DFT results

Formula; System; Method; Theoretical band gap of the thin slab before the reaction step (surface states included) [eV]; top of the slab's occupied states referenced to vacuum before the step [eV]; E_LUMO of the slab vs. vacuum (before the step) [eV]; Theoretical energy gap of the thin slab including surface states at the reaction's saddle point [eV]; Theoretical energy gap of the reacted thin slab including surface states once any gaseous product has left [eV]; ε_HOMO of the product slab relative to the vacuum level after removal of any volatile product [eV]
α-cristobalite SiO2(101) with 4.9 single silanols per nm²; "reaction O-Ta(NMe2)4* + H2 → O-TaH(NMe2)3* + HNMe2 (co-reactant's ligand exchange; following O-H* + Ta(NMe2)5 → O-Ta(NMe2)4* + HNMe2; the grafted Ta is bonded to one O of the surface), 1.63 nm² cell"; HSE06-D3(BJ)//r2SCAN+rVV10; 4.72; -5.68; -0.96; 3.94; 4.59; -5.83
β-Si3N4(0001) with 6.0 NH2 and 6.0 NH per nm²; "reaction Ga-N-H* + BCl3 → Ga-N-BCl2* + HCl (next cycle's ligand exchange; following N-H* + GaMe3 → N-GaMe2* + CH4 and then N-GaMe2* + NH3 → N-GaMe(NH2)* + CH4 and then N-GaMe(NH2)* + NH3 → N-Ga(NH2)2* + CH4; the grafted Ga is bonded to one N and one NH2 of the surface), 1.50 nm² cell"; HSE06-D3(BJ)//r2SCAN+rVV10; 4.24; -5.10; -0.86; 4.86; 4.47; -5.90